First-principles data

[r2SCAN] interstitial H in amorphous In-Sn-Zn oxide (In:Sn:Zn = 3:1:2), charge +1, as a hydroxyl whose O is bonded to In at 2.15 Å, In at 2.22 Å, with the next O 1.61 Å from H (remark: a learned potential made the glass; this method's wavenumbers just missed their lab check): calculated harmonic O-H stretch frequency = 3152 1/cm, interatomic distance of the O–H bond = 0.991 angstrom, QB(H) = 0.61 e
[ωB97M-V/C-PCM//B3LYP-D4] the aqueous cleavage of the Si-Si bond of SiH2-SiH2 in the ring SiH2(SiH2)3 (a cluster model of amorphous silicon) by F⁻, 3 further explicit waters, etchant at 1 mol/L, associative path (remark: this method missed its lab check): free energy of the H-transfer transition state TS4 relative to the isolated reactants at 25 °C = 43.3 kJ/mol, relative free energy of the product complex (PC) at 25 °C, with the sum of the isolated reactants set to zero = -84.9 kJ/mol
[ωB97M-V//r2SCAN+rVV10] amorphous Ta2O5 with 4.7 OH/nm², reaction [C6H5N]H* + Ru(EtCp)2 → [C6H5N]Ru(EtCp)* + EtCpH (Ru(EtCp)2 = bis(ethylcyclopentadienyl)ruthenium) at a full inhibitor layer of aniline (bound by aniline + OH* → C6H6N* + H2O; 3.9 per nm²), 1.27 nm² supercell (remark: not checked against measurements; a spectator ligand has slipped on or left its metal; one patch of a glass that a learned potential made; the slab has a lower form): reaction energy from the separated reactants to the adsorbed products = 2.95 eV
[rev-vdW-DF2] (100) face of bare copper, ordered monolayer of the thiol C2H6S (R-SH → RS* + ½ H2, R = ethyl), packing density 5.26 molecules/nm², 2 per supercell (remark: without the metal adatoms that real thiolates bind): average number of bonds formed with the substrate = 4 per molecule, average adsorbate–substrate bond length d(S–Cu) = 2.34 angstrom
[transition-state theory on rev-vdW-DF2//r2SCAN+rVV10] bare tungsten(110), reaction Mo(CO)6 → Mo(CO)5* + CO* at a full inhibitor layer of pyrrole (bound by pyrrole → C4H4N* + ½ H2; 4.7 per nm²), less one molecule per cell,, in-plane cell area 1.48 nm², pressure of the gas 10 Pa (remark: not checked against measurements; from a constrained structure, not a true saddle; the product can fall back, so it assumes a further step that takes 1 s; with estimated vibrations): lg(r_net / s⁻¹) per site, competing pathways excluded, T = 150 °C = 0.1, lg(r_net / s⁻¹) per site, competing pathways excluded, T = 250 °C = -1.3, lg(r_net / s⁻¹) per site, competing pathways excluded, T = 350 °C = -3.5
[r2SCAN+rVV10 + harmonic transition-state theory on rescaled r2SCAN geometries and vibrations] TiN (space group Fm-3m, No. 225), migration of the I interstitial, stable configuration: substitutional I on the N sublattice plus the ejected N atom (remark: not checked against measurements; the small cell strains the interstitial, raising its energy; the small cell strains the saddle, raising its energy; a lower path may have been missed; most of the impurity would be trapped at vacancies, so a measured diffusivity would be lower): common logarithm of the diffusion constant in m² s⁻¹ at 100 °C = -59.3, common logarithm of the diffusion constant in m² s⁻¹ at 400 °C = -35.9, common logarithm of the diffusion constant in m² s⁻¹ at 800 °C = -25.1, effective activation energy of diffusivity, −kB d(ln D)/d(1/T), at 400 °C = 3.89 eV, log10 of the diffusion pre-exponential factor D0 (m²/s) at 400 °C = -6.8
[ωB97M-V//ωB97X-D3(BJ)] gaseous InCl2(dmae), name: dichloro(2-dimethylaminoethoxo)indium: weight of O-centered 2p orbitals in the vertical-ionization hole orbital = 75 %, weight of H-centered 1s orbitals in the vertical-ionization hole orbital = 12 %, weight of C-centered 2p orbitals in the vertical-ionization hole orbital = 5 %, root-mean-square orbital radius r_rms of the electron removed by vertical ionization = 1.5 angstrom
[PBEsol] MoSi2 (space group I4/mmm), randomly placed P atoms on Si sites, 5.8 per 100 lattice sites, or 9% of the Si sites: r.m.s. atomic displacement √⟨u²⟩ relative to the lattice sites = 0.02 angstrom, largest principal strain against the perfect crystal at equal volume (in any cell, uncertain by up to 2 points) = 0.1 %
[HSE06 on r2SCAN geometries] InGaZnO4 with an amorphous structure, In atom (bonded to 6 O; 3.85 Å from the defect) at an O vacancy (charge 0; the missing O was bonded to 2 Ga and 1 Zn; nearest metals Ga at 1.6 Å, Ga at 1.6 Å, Zn at 2.0 Å, Zn at 3.8 Å and In at 3.8 Å) (remark: such values missed their lab check, which had only other elements; a learned potential made the glass): ¹¹⁵In C_Q = -243 MHz
[HSE06-D3(BJ)//r2SCAN+rVV10 with a CCSD(T) cluster correction] single-silanol-terminated (101) surface of α-cristobalite SiO2 with a hydroxyl density of 4.9 nm⁻², etch step (*O)3GeF + HF(g) + H2O(g) → (*O)2GeF2 + *OH + H2O(g) (HF breaking the Ge-O back bond, with H2O as the proton's relay; Ge in place of the reacting Si atom), 1.63 nm² surface cell (remark: r2SCAN+rVV10 missed its lab check on barriers; a barrierless path may exist; a higher saddle may lie on the way; a lower path may exist; the saddle covers only a later part of the step; the saddle covers only part of the step): reverse barrier height measured from the adsorbed product state = 0.20 eV
[r2SCAN+rVV10] monoclinic HfO2(-111) fluorinated to 18.3 F atoms/nm², surface Hf atom (bonded to 3 O and 4 F, and to O of the adsorbate; 2.2 Å below the adsorbate-free surface's top heavy atom) beside intact adsorbed Mo(CO)6, surface coverage 0.76 nm⁻² (remark: the surface is metastable, as it has a lower form; a bond of the surface opens): minimum bond distance r_min(Hf–O) = 1.95 angstrom, d_max(Hf–O) = 2.26 angstrom, minimum bond distance r_min(Hf–F) = 2.04 angstrom, d_max(Hf–F) = 2.38 angstrom, length of the Hf-O bond to the adsorbed species = 2.44 angstrom
[LDA] rs-MgO (16-f.u. supercell, 4 Mg replaced with Be), one quasi-random cell, (111) film clamped to the lattice of NbN, space group P1, pseudocubic axes a ≤ b ≤ c (remark: the same calculation in r2SCAN+rVV10 missed its lab check; the rock-salt cell is probably only metastable; the rock-salt cell is far from its ideal form; for one orientation of the dopants; r2SCAN+rVV10 missed a lab check of how strain shifts anatase's soft mode): soft phonon frequency for polarization along a = 656 1/cm, soft-mode frequency along the b axis = 239 1/cm, frequency of the soft mode polarized along c = 128 1/cm, soft-mode share of the a-axis lattice permittivity = 0.12, fraction of the b-axis ionic permittivity due to the soft mode = 0.08, soft-mode fraction of the ionic dielectric constant along c = 0.39